{"formula": "OH-functionalized 4H-SiC(0001) with one group on each top-layer Si atom", "case": "reaction O-H* + Ru(PhEt)(Et-chd) → O-Ru(PhEt)(Et-chd·H)* (Ru(PhEt)(Et-chd) = (1-ethyl-1,4-cyclohexadiene)(ethylbenzene)ruthenium), cell footprint 0.98 nm²", "xc": "optB88-vdW//r2SCAN+rVV10", "remark": "r2SCAN+rVV10 missed its lab check on barriers; a lower path may exist; crowded by its periodic images; on the hexagonally stacked one of this polytype's two terraces", "activation energy from the adsorbed state [eV]": 1.91, "apparent barrier (transition state vs. separated reactants) [eV]": 0.76}